DFT results

CsCl-type BeCo, arsenic at the beryllium position, substituted fraction x = 1/16 by DFT (r2SCAN) -> lattice constant a 2.594 Å, mean distance from the doped site to its 8 nearest neighbours 2.286 Å, change in volume per atom 2.401 %
hexagonal WMoCo6 (No. 187), nickel at the cobalt position (site 1 of 2), with 5.56% nickel by DFT (PBE) -> lattice constant a 5.106 Å, lattice constant c 4.089 Å, mean distance from the doped site to its 12 nearest neighbours 2.541 Å, change in volume per atom 0.117 %
HfZrTi2N4 (I-4m2), Bi substituting for Ti (site 2 of 2), 1 in 8 by DFT (PBE) -> lattice constant a 4.491 Å, lattice constant c 8.978 Å, mean distance from the doped site to its 6 nearest neighbours 2.367 Å, change in volume per atom 4.162 %
orthorhombic Zr3SiO8 (No. 65) by DFT (r2SCAN) -> lattice constant a 6.628 Å, lattice constant b 6.645 Å, lattice constant c 6.261 Å
hexagonal WCrSe4 (No. 187), bromine at the selenium position (next to 3 W), substituted fraction x = 1/16 by rev-vdW-DF2 -> lattice constant a 3.256 Å, lattice constant c 12.81 Å, mean distance from the doped site to its 3 nearest neighbours 2.614 Å, change in volume per atom -0.643 %
triclinic GaAlS3 (No. 2), selenium at the sulfur position (next to 3 Al and 1 Ga), substituted fraction x = 1/18 by DFT (PBE) (remark: doubtful: the cells may differ in a second way, such as a distortion that only some of them made, so their differences needn't come from the stated change) -> lattice constant a 3.647 Å, lattice constant b 7.060 Å, lattice constant c 8.007 Å, change in volume per atom 1.031 %
SnBiSbTe4 (R3m) by rev-vdW-DF2 -> lattice constant a 4.406 Å, lattice constant c 41.66 Å, density 6.828 g/cm³, mean distance to the nearest neighbour 3.104 Å, mean spacing of the layers 13.89 Å
trigonal WMoS2Te2 (No. 156), niobium at the tungsten position, substituted fraction x = 1/4 by rev-vdW-DF2 -> lattice constant a 3.373 Å, lattice constant c 13.16 Å, mean distance from the doped site to its 6 nearest neighbours 2.613 Å, change in volume per atom 0.619 %
monoclinic GaAl2PAs2 (No. 6) by DFT (PBE) -> lattice constant a 6.928 Å, lattice constant b 4.004 Å, lattice constant c 9.800 Å
Mg2Cd2SeTe3 (Amm2), P substituting for Se, 1 in 4 by DFT (PBE) -> lattice constant a 4.546 Å, lattice constant b 9.038 Å, lattice constant c 12.93 Å, mean distance from the doped site to its 4 nearest neighbours 2.547 Å, change in volume per atom -0.802 %
B33 ZrNi (No. 63), hafnium at the zirconium position, substituted fraction x = 1/12 by DFT (PBE) -> lattice constant a 3.303 Å, lattice constant b 9.965 Å, lattice constant c 4.072 Å, mean distance from the doped site to its 7 nearest neighbours 2.706 Å, change in volume per atom -0.280 %
monoclinic TaNbO5 (No. 6), chlorine at the oxygen position (site 2 of 5), with 10% chlorine by DFT (PBEsol) -> lattice constant a 3.816 Å, lattice constant b 3.960 Å, lattice constant c 6.893 Å, mean distance from the doped site to its 2 nearest neighbours 2.417 Å, change in volume per atom 1.725 %
WMoSe2Te2 (P3m1), Sb substituting for W, under +2.25% of biaxial strain in the (0001) plane, 1 in 4 by rev-vdW-DF2 -> lattice constant a 3.463 Å, lattice constant c 13.58 Å, mean distance from the doped site to its 6 nearest neighbours 2.873 Å, change in volume per atom 0.988 %
rhombohedral ScAlO3 (No. 161) by DFT (PBEsol) -> lattice constant a 5.064 Å, lattice constant c 13.15 Å
trigonal Ga3AlSb4 (No. 156) by DFT (r2SCAN) -> lattice constant a 4.335 Å, lattice constant c 14.28 Å
hexagonal ZrN (No. 194) by DFT (PBEsol) -> lattice constant a 3.165 Å, lattice constant c 5.441 Å